Computed values

At the HSEsol level, gallium replacing cobalt in AlCu6Co (space group #47) (1-in-4 replacement) shows a density of states within about 0.4 eV of the Fermi energy of 0.239 states/eV per atom, a DOS spin polarization near E_F of -0.45 %, a cell spin magnetic moment of 2.052 μB and a largest atomic spin magnetic moment of 2.032 μB.
According to r2SCAN+SOC, mercury replacing aluminum (site 4 of 6) in Al6Ni4PtIr (space group #1) (1-in-18 replacement) has a density of states within about 0.4 eV of the Fermi energy of 0.378 states/eV per atom.
According to OFR2, the neutral nitrogen vacancy in Zr4C2NO (space group #166) (calculated in a cell of 32 atoms) has a density of states within about 0.4 eV of the Fermi energy of 0.293 states/eV per atom.
At the r2SCAN level, lithium replacing magnesium in CuSc3Mg2 (space group #123) (1-in-8 replacement) shows a density of states within about 0.4 eV of the Fermi energy of 0.868 states/eV per atom.